Simulation summary

trigonal CuAu2Zn3 in P-3m1 by r²SCAN => v_F (rms) 13.57 10⁵ m/s
rhombohedral ZnAl4 in R-3m by r²SCAN => v_F (rms) 14.30 10⁵ m/s, plasma frequency ω_p along a 10.68 eV, plasma frequency for light polarized along b 10.68 eV, plasma energy along the c direction 10.48 eV